Computed values

Ni2RhZn in Cmmm by DFT-r2SCAN → average interband contribution to Im(ε) in the 800–2500 nm range 46
Rb$_{2}$MoOF$_{5}$ in I4mm by r2SCAN+U → Mo–O nearest-neighbor distance 1.70 Å, Mo–F nearest-neighbor distance 1.97 Å, Rb–F nearest-neighbor distance 2.99 Å
YAl$_{3}$N$_{4}$ in Cm by GW (G₀W₀@r2SCAN) → calculated bandgap 4.10 eV
TiNb2AuN in No. 123 by DFT-r2SCAN → DOS at E$_{F}$ with SOC 0.51 per eV per atom
USb$_{2}$O$_{6}$ in C2/m by r2SCAN+rVV10 shifted to the HSE06 gap → n$_{∞}$ 2.20, optical dielectric constant 4.85, n(589 nm) 2.29, zero-frequency electronic birefringence Δn(0) 0.133, birefringence at 589 nm 0.149, E$_{onset}$ (direct absorption, α = 1/μm) 3.15 eV
ordered MgSe$_{0.5}$S$_{0.5}$ in P$\bar{4}$m2 by DFT-r2SCAN → basal-plane hole effective mass 0.98 mₑ, c-axis hole effective mass 2.4 mₑ
TiNbFe$_{4}$ in F$\bar{4}$3m by DFT-r2SCAN → shortest Fe–Fe bond length 2.42 Å, Nb–Fe nearest-neighbor distance 2.84 Å, Ti–Fe nearest-neighbor distance 2.84 Å
BaCoF5 in P212121 by r2SCAN+U → m$_{e}$*[010] 32 mₑ